formula	case	theory	remark	shortest H–N distance between the molecule and the surface (H in the molecule, N in the surface) [Å]	shortest N–H distance between the molecule and the surface (N in the molecule, H in the surface) [Å]	relative lengthening of the molecule's most elongated N-H bond upon adsorption [%]	net Bader charge of the adsorbed molecule [e]
a-Si3N4 with 4.3 NH2/nm² and 4.3 NH/nm²	1,2,4-triazole adsorbed, 1.16 nm² supercell	r2SCAN+rVV10	one patch of a glass that a learned potential made; the slab has a lower form	1.88	2.15	3	-0.04